Calculated properties

Q: What does HSE06 give for the (11-20) surface of MgPb2S2Se (P3m1) (6.1 Å film)?
A: The ionization potential is 5.03 eV.

Task: estimate the LDA result for the (11-20) facet of rhombohedral KClF2 (R-3m, No. 166) (d_slab = 8.6 Å).
Answer: ionization potential 6.54 eV

Q: What does SCAN+rVV10 give for the (0001) surface of AcAt3 (P63/m) (12.3 Å film)?
A: The ionization potential is 5.84 eV.

Q: What does HSE06 give for a two-dimensional structure of ScInS3?
A: The ionization potential is 7.10 eV.

Task: estimate the LAK result for the (10-10) facet of beta-NaN3 (d_slab = 5.3 Å).
Answer: ionization potential 4.37 eV

Task: estimate the HSE03 result for the (0 1 0) facet of monoclinic ZrVS4 (Pc, No. 7) (d_slab = 18.1 Å).
Answer: ionization potential 5.67 eV

Q: What does TM give for a two-dimensional structure of monoclinic LiScI4 (C2/m, No. 12) (N = 2 layers)?
A: The ionization potential is 6.20 eV.

Q: What does PBEsol give for the neutral oxygen vacancy (V_O) in a sheet of SrO4Cl2 (periodic cell with 28 atoms) (remark: doubtful)?
A: The ionization potential is 5.00 eV.

Q: What does r2SCAN give for the (110) surface of Zn2OS (I-42d) (7.0 Å film)?
A: The ionization potential is 6.19 eV.

Q: What does PBEsol give for the (100) surface of InAl4Sb5 (I-4) (19.7 Å film)?
A: The ionization potential is 4.80 eV.

Task: estimate the N12-SX result for the (1 1 0) facet of orthorhombic Cu2SnS2Se (Cmc21, No. 36) (d_slab = 5.8 Å).
Answer: ionization potential 5.50 eV

Task: estimate the GAM result for the (001) surface of BeTlBr3 (C2/m) (21.7 Å film).
Answer: ionization potential 6.42 eV